Calculated properties

Within HSE06, CuAlI4 (I-4) is found to have an E_f of -0.68 eV per atom.
Within r²SCAN, Rb3TlCu2Nb2O2Te6 (P21) is found to have an E_f of -1.06 eV per atom.
Hg3 S2 Se4 Zn3 (C2, monoclinic) was studied in r2SCAN+rVV10, where its E_f equals -0.55 eV per atom.
Ba2 Nb2 O7 (Imma, orthorhombic) was studied in r2SCAN+rVV10, where its E_f equals -3.18 eV per atom.
Within r2SCAN+U, Be1 O4 V2 (P21/c, monoclinic) is found to have an E_f of -2.66 eV per atom.
La2Rh2Al (C2/c) was studied in r²SCAN, where its E_f equals -0.84 eV per atom.
Within r2SCAN+rVV10, Na1 Sb1 Se2 (R-3m, rhombohedral) is found to have an E_f of -0.73 eV per atom.
Fe7CrMo12O48 (R3) was studied in r2SCAN+U, where its E_f equals -1.88 eV per atom.
Ag1 Cr2 O4 (Fd-3m, cubic) was studied in r²SCAN, where its E_f equals -1.78 eV per atom.
Within r2SCAN+rVV10, Cl5 Nb1 (C2/m, monoclinic) is found to have an E_f of -1.58 eV per atom. Experiment gives Cl5 Nb1 (C2/m) a formation enthalpy of -797.5 kJ/mol (monoclinic, 298 K).
As1 O1 (P3m1, trigonal) was studied in r2SCAN+rVV10, where its E_f equals -1.01 eV per atom.
Mo1 Sb1 Sn1 V5 W16 (I4mm, tetragonal) was studied in r²SCAN, where its E_f equals -0.01 eV per atom.
Bi1 Th3 (P4/nmm, tetragonal) was studied in r²SCAN, where its E_f equals -0.24 eV per atom.
Within r²SCAN, Hg1 Zn2 (P-3m1, trigonal) is found to have an E_f of 0.14 eV per atom.
C6 Nb9 Sb2 (P-31m, trigonal) was studied in r²SCAN, where its E_f equals -0.46 eV per atom.
Hf5 In3 N3 (R3m, rhombohedral) was studied in r²SCAN, where its E_f equals -1.15 eV per atom.
B12 F3 Mg5 Sc10 (P31m, trigonal) was studied in r²SCAN, where its E_f equals -1.06 eV per atom.
Hf1 Mg1 S2 (P63/mmc, hexagonal) was studied in r²SCAN, where its E_f equals -1.53 eV per atom.
Within r2SCAN+rVV10, Al5 Na2 Si2 Zr1 (I4/mmm, tetragonal) is found to have an E_f of -0.13 eV per atom.
In2 N9 Zr9 (I4/mmm, tetragonal) (no spin) was studied in r²SCAN, where its E_f equals -1.69 eV per atom.
O11 Ti5 Tl2 (P21/m, monoclinic) was studied in r2SCAN+U, where its E_f equals -2.87 eV per atom.
Al1 Ga1 Te2 (P63mc, hexagonal) was studied in optB86b-vdW, where its E_f equals -0.35 eV per atom.
Within r²SCAN, TaCrMnSi6 (I4mm) is found to have an E_f of -0.24 eV per atom.
Within r²SCAN, Ba1 Cu1 Ge1 (P63/mmc, hexagonal) is found to have an E_f of -0.41 eV per atom.